Calculated properties

Task: estimate the rev-vdW-DF2 result for a single Al adatom on a bare TiO2 anatase (101) slab (remark: the same calculation in r2SCAN+rVV10 missed its lab check on barriers; the adatom is metastable, as it's lower once it enters or rearranges the surface; it lies within the top layers, so is no ordinary adatom).
Answer: adatom migration barrier for hopping in the most favorable direction 1.351 eV and adatom migration barrier for hopping in the second most favourable direction 1.999 eV

Task: estimate the rev-vdW-DF2 on r²SCAN+rVV10 geometries result for the reaction Si-Si + HCl → Si-Cl + H-Si of one molecule with one Si-Si bond in x = 1.75 composition of a-SiOₓ modeled by Si40O70 (single reaction site chosen for low ETS, 2.35 Å bond, first shell of attacked Si: 3 O and 1 Si, of leaving Si: 3 O and 1 Si, θ at the leaving atom = 102°, 103° and 132° relative to the bond) (remark: not checked against measurements; the glass is a bond-switching model).
Answer: pre-reaction complex (PRC) formation energy from the free gas molecule and the empty glass host -0.28 eV

Task: estimate the BEEF-vdW on rescaled rev-vdW-DF2 geometries result for substitutional Pd at the Si site 1.4 Å below the Si-terminated (011) surface of MnP-type RhSi (lattice constants ordered b < a < c, palladium displaced from the site upon relaxation) (remark: the same calculation in rev-vdW-DF2 missed its lab check on pure metals).
Answer: substitution energy of Pd for Si relative to bulk Pd and bulk Si 2.19 eV and energy of segregation from the corresponding site 4.2 Å deep to this site (negative if favorable) -0.72 eV

Task: estimate the RPBE result for a single Zn adatom at an A step (with a square microfacet) of Rh(111) (remark: the same calculation in r2SCAN+rVV10 missed its lab check on barriers).
Answer: terrace hopping barrier, upper terrace 0.089 eV, Ea for hopping along the step foot 0.398 eV, Ea for step descent by hopping (initial state at the upper step edge) 0.184 eV, Ehrlich-Schwoebel (ES) barrier, hopping mechanism, as descent saddle minus terrace saddle 0.119 eV, step-down diffusion barrier via atomic exchange, relative to the upper-edge site 0.717 eV and Ehrlich-Schwoebel (ES) barrier, exchange mechanism, as descent saddle minus terrace saddle 0.652 eV

Task: estimate the r2SCAN result for a Zn atom (neighbours O at 1.92, 1.94 and 1.98 Å; H at 1.79 Å; nearest metal Ga at 2.89 Å; 1.79 Å from the defect) at an O vacancy holding one H (charge -1; as H on metal; the missing O was bonded to 1 In, 1 Ga and 1 Zn; nearest metals Ga at 1.5 Å, In at 1.8 Å, Zn at 2.3 Å, In at 3.4 Å and Ga at 3.6 Å) in amorphous InGaZnO_x (In/Ga/Zn molar ratio 1/4/1) (remark: not checked against measurements; a learned potential made the glass; metals trap two of the electrons, and in HSE06 such forms are almost never as stable as charge +1; without the cell's charged background, about 0.2 eV higher per unit of positive charge; with the core hole its sign may differ).
Answer: initial-state Zn 1s core-level shift (CLS) from the mean Zn binding energy in the defect-free film 0.18 eV and initial-state Zn 1s core-level shift (CLS) from the same atom's binding energy in the pristine structure 0.70 eV

Task: estimate the LDA on rescaled PBEsol geometries result for the step along [001] on the (110) surface of Ir [Fm-3m] (unreconstructed, one layer high, from the vicinal (430) surface with terraces 9.5 Å wide) (remark: the same calculation in r2SCAN+rVV10 missed its lab check; not converged with the slab's thickness or the k-mesh).
Answer: ledge formation energy per edge repeat unit 318 meV and step energy per unit length 83.1 meV/Å

Task: estimate the optB88-vdW//rev-vdW-DF2 result for the reaction OH* → H* + O* on Al-terminated D023-ZrAl3(110) (remark: the same calculation in rev-vdW-DF2 missed its lab check).
Answer: activation energy from the adsorbed reactant 0.93 eV

Task: estimate the r2SCAN result for dissolved Cu in Ni2Si [Pnma] (rich limits set by the pure elements or spontaneous vacancies, ignoring other compounds) (remark: this method missed its lab check).
Answer: equilibrium activation energy Q for diffusion via Ni vacancies in the Ni-rich limit, measured from its lowest-energy site 3.24 eV and activation energy for Ni-vacancy-mediated diffusion at equilibrium under Si-rich conditions, referenced to the most stable site 1.50 eV

Q: What does LAK on r²SCAN geometries give for an O atom (bonded to 3 In and 1 Ga; 2.51 Å from the defect) at an O vacancy holding one H (charge +1; as H on metal; the missing O was bonded to 2 In, 1 Ga and 1 Zn; nearest metals Ga at 1.8 Å, Zn at 2.1 Å, In at 2.2 Å, In at 2.5 Å and In at 3.4 Å) in amorphous InGaZnO_x (In/Ga/Zn molar ratio 3/2/1) (remark: such values missed their lab check; a learned potential made the glass)?
A: The electric quadrupole coupling constant C_Q of the O-17 nucleus is 2.42 MHz.

Task: estimate the RPBE//r²SCAN+rVV10 result for the reaction O-SiMe(NMe2)2* + NH3 → O-SiMe(NH2)(NMe2)* + HNMe2 (co-reactant's ligand exchange; following O-H* + SiMe(NMe2)3 → O-SiMe(NMe2)2* + HNMe2; the grafted Si is bonded to one O of the surface) on (101) surface of α-cristobalite SiO2 with 4.9 Q³ silanols per nm² (cell area 1.63 nm²) (remark: not checked against measurements).
Answer: energy of adsorption of the unreacted species (exothermic taken as negative) -0.34 eV, ΔE_rxn (separated reactants → separated products) -0.31 eV, reaction energy at the best site found, after byproduct desorption and relative to the separated reactants -0.28 eV, pre-desorption reaction energy E_rxn (vs. separated reactants) -0.28 eV and desorption energy of the gas-phase product -0.02 eV

Task: estimate the r²SCAN+rVV10//rev-vdW-DF2 result for the decomposition of adsorbed WCl6 to adsorbed WCl5 and adsorbed Cl on silicon-terminated tetragonal WSi2(112) with 14.5 extra silicon atoms preadsorbed per square nanometer (supercell area of 1.24 nm²) (remark: this method puts whole depositions too far uphill; the layer rearranges into a lower form than its reference; an adsorbed state may be short-lived; the surface itself rearranges; the search may have missed a lower arrangement of the layer).
Answer: reaction energy at infinite separation of the adsorbed species -1.75 eV

Q: What does r²SCAN+rVV10//rev-vdW-DF2 give for the elementary step HCHO* → HCO* + H* on CH2CHCH2-covered Mo(110) with 2.7 preadsorbed CH2CHCH2 per nm² (supercell area of 1.12 nm²) (remark: the same calculation in rev-vdW-DF2 missed its lab check on clean surfaces' barriers)?
A: The activation energy from the adsorbed reactant is 0.49 eV, the ETS − E(separately adsorbed products) is 1.18 eV and the transition-state energy relative to that on the clean surface, both referenced to the gas phase is 0.25 eV.

Task: estimate the optB86b-vdW on r²SCAN geometries result for vacancy-mediated migration of yttrium in Al [No. 225] (substituting for Al, as a complex with a vacant Al site) (remark: the same calculation in r2SCAN missed its lab check on differences between solutes).
Answer: activation energy of diffusion with equilibrium vacancies 0.83 eV and activation energy of diffusion at a fixed vacancy concentration 0.31 eV

Task: estimate the DD-r²SCAN result for ruthenium substituting for indium (RuIn) in ZB InP (total magnetization (μB): 0 for q = +1, 1 for q = 0).
Answer: transition level ε(+/0) measured from the VBM 0.87 eV and transition level ε(+/0) measured down from the CBM 0.61 eV

Task: estimate the LAK on r²SCAN geometries result for Zn2SnO4 (P4122) with W on 25% of the Sn sites (3.1×10²¹ cm⁻³) (periodic array of neutral dopants, at the undoped r2SCAN lattice, no spin-orbit coupling) (remark: not checked against measurements; dopant states pin the Fermi level, so the carrier count is an estimate).
Answer: zone-folding-corrected conduction-band group velocity relative to the undoped band's, at the Fermi level that one electron per dopant would give 0.97, Bloch spectral weight of the unfolded CB where EF would lie if each dopant donated one electron 88 %, fraction of conduction-band weight on tungsten at the level one electron per dopant would fill to 4.2 % and site-projected conduction-band weight (replaced atom, before doping, at the level reached with one electron per dopant) 5.7 %

Task: estimate the LDA result for polar o-HfO2 co-doped on the cation sublattice with Sr (6.25%) and Nb (12.5%) (stress-free cell, one SQS of composition Hf26Nb4Sr2O64, uniform +P to -P reversal, polar ↔ spacer layers) (remark: not checked against measurements).
Answer: ΔE(reversed − initial), same dopant site occupancy 5.1 meV per formula unit and Ps = ΔP/2 along the c axis 54.1 μC/cm2

Q: What does harmonic transition-state theory on RPBE//rev-vdW-DF2 give for the reaction Ni(CH2CHCH2)(Cp)* → Ni(cyclo[CCHCHCHCH])(CH2CHCH2)* + H* on Si-terminated NiSi2(111) precovered with 5.2 CH2CHCH2 per nm² (1.15 nm² cell) (remark: the layer has a lower arrangement that the search missed; the saddle has no imaginary mode on a rigid slab; the surface itself rearranges; counts from the reactant's rearranged layer; the search may have missed a lower arrangement of the layer; a lower path may have been missed; may be too fast, as any rise to the separated fragments isn't counted)?
A: The log10 of the probability of reaction per impinging gas molecule at 300 °C, provided the layer does not block it is -34.0.

Q: What does r2SCAN give for an O atom (neighbours Zn at 1.91 Å (which has 4 O), In at 2.11 Å (5 O), In at 2.14 Å (5 O); 2.6 Å from the defect) at an O vacancy holding two H (charge 0; as two H on metals; the missing O was bonded to 4 Zn; nearest metals Zn at 1.7 Å, Zn at 2.0 Å, Zn at 2.1 Å, Zn at 2.6 Å and In at 3.1 Å) in amorphous oxide of In and Zn in the atomic ratio 1:5 (remark: not checked against measurements; a learned potential made the glass; with the core hole its sign may differ)?
A: The initial-state O 1s core-level shift (CLS) from the mean O binding energy in the defect-free film is 0.29 eV and the initial-state O 1s core-level shift (CLS) from the same atom's binding energy in the pristine structure is -0.28 eV.

Task: estimate the r2SCAN result for a Ga atom (neighbours O at 1.80, 1.83 and 1.85 Å; H at 1.71 Å; nearest metal Ga at 3.04 Å; 1.71 Å from the defect) at an O vacancy holding two H (charge +2; as one H on metal and a hydroxyl; the missing O was bonded to 3 Ga; nearest metals Ga at 1.9 Å, Ga at 1.9 Å, Ga at 3.1 Å, Ga at 3.8 Å and Ga at 3.9 Å) in amorphous In-Ga oxide (In:Ga = 1:5) (remark: not checked against measurements; a learned potential made the glass; without the cell's charged background, about 0.2 eV higher per unit of positive charge; with the core hole its sign may differ).
Answer: initial-state Ga 1s core-level shift (CLS) from the mean Ga binding energy in the defect-free film 0.61 eV and initial-state Ga 1s core-level shift (CLS) from the same atom's binding energy in the pristine structure 0.55 eV

Q: What does RPBE//rev-vdW-DF2 give for the elementary step Al(CH3)3Cl(ads) + Cu(ads) → Al(CH3)2Cl(ads) + Cu(CH3)(ads) on θ-CuAl2(101) (Al/Cu termination) (remark: the barrier may be too low, as DFT didn't follow the whole path; a lower minimum lies just before the saddle)?
A: The activation energy Ea (reference: reactants adsorbed separately) is 0.35 eV.

Task: estimate the HSE06 result for a platinum–carbon defect pair (Pt_Si–C_i) in diamond cubic Si [No. 227] (spin magnetic moments of 1 and 0 μB in charge states +1 and 0, respectively, metastable in charge state 0) (remark: the same atoms are lower as another defect).
Answer: ΔQ (+1/0) 1.08 amu^½ Å and maximum displacement of any atom between the q = +1 and q = 0 geometries 0.06 angstrom

Q: What does HSE06 give for Ga-vacancy defect near the interface of a pseudomorphically strained Al0.5Ga0.5N epilayer on GaN(0001) (in GaN, 1.6 Å from interface 2 (GaN (000-1), N face, against Al0.5Ga0.5N), 4 N neighbours) (remark: one site in one model; the defect moves or rebonds away from this site; not converged with the cell's size; a broken-symmetry spin state; this method missed its lab check)?
A: The spacing of the (q/q−1) and (q+1/q) charge transition levels, U_eff = ε(q/q−1) − ε(q+1/q), at q = +2 is -0.23 eV.

Q: What does transition-state theory with Eckart tunneling on PW6B95-D3(BJ)//ωB97X-D3(BJ) give for the gas-phase ligand exchange Mo(CH3)Cl4 + Al(CH3)3 → Mo(CH3)2Cl3 + Al(CH3)2Cl (remark: not checked against measurements; in ωB97M-V at 300 °C it's limited by collisions, so only an upper bound; overstated, as the saddle lies below the reactants)?
A: The common logarithm of the high-pressure limiting rate coefficient in cm³ molecule⁻¹ s⁻¹ at 100 °C is -9.5, the common logarithm of the high-pressure limiting rate coefficient in cm³ molecule⁻¹ s⁻¹ at 200 °C is -9.5, the common logarithm of the high-pressure limiting rate coefficient in cm³ molecule⁻¹ s⁻¹ at 300 °C is -9.7 and the common logarithm of the high-pressure limiting rate coefficient in cm³ molecule⁻¹ s⁻¹ at 400 °C is -10.3.

Q: What does RPBE//rev-vdW-DF2 give for the reaction SiH3CH3* → CH3* + SiH3* on Si-terminated TaSi2(10-12) precovered with 6.5 I per nm² (1.53 nm² cell) (remark: the surface itself rearranges; an adsorbed state may be short-lived; the barrier may be far too high, as the path may not begin at the reactant's lowest pose; the search may have missed a lower arrangement of the layer; only an estimate, as no saddle converged; the reactant is unbound in this method, so this means little)?
A: The activation energy from the adsorbed reactant is 2.95 eV.